Cl-covered Si(001)-2×1, band of the Si-Cl stretch of Cl bonded to Si (one mode per cell) at the reacting site before the step SiCl2(g) + Cl* → SiCl3* (at a surface Si atom), 2.4 nm² cell | PBEsol | harmonic normal-mode frequency: 540 cm-1
α-quartz SiO2, defect pair of F in an interstitial position and a B dopant on a Si site (F_{i}–B_{Si}), charge -1, C1 symmetry, local vibrational mode: the 4th highest of 4, in a phonon gap | r2SCAN (remark: its lab check passed, but had no case like this; may lie within the host's longitudinal optical band) | mode frequency (harmonic): 912 cm-1 | harmonic wavenumber ν̃ after ¹¹B → ¹⁰B isotope substitution of the defect boron atom: 919 cm-1
beta-Si3N4, defect pair of a Si antisite on the N site and a Hf dopant on a Si site (SiN–HfSi), charge +3, Cs symmetry, local vibrational mode: the 3rd highest of 3 found about its light atoms, mostly of atoms other than the defect's Si, in a phonon gap | r2SCAN (remark: its lab check passed, but had no case like this; further local modes may be missing; may lie within the host's longitudinal optical band) | mode frequency (harmonic): 762 cm-1 | harmonic wavenumber for ²⁸Si → ³⁰Si isotopic substitution at the Si atom of the defect: 762 cm-1
monoclinic HfO2 (space group P21/c), defect pair of a Sc dopant on a Hf site and a C dopant on an O site (ScHf–CO), charge +2, at a 3-fold site of O, C1 symmetry, local vibrational mode: the 2nd highest of 2, mainly a stretch of O-C | r2SCAN (remark: its lab check passed, but had no case like this; may lie within the host's longitudinal optical band) | mode frequency (harmonic): 859 cm-1 | harmonic LVM frequency (defect carbon as ¹³C instead of ¹²C): 840 cm-1 | harmonic vibrational frequency with ¹⁸O substituted for ¹⁶O at an O site 1.44 Å from the defect C atom: 846 cm-1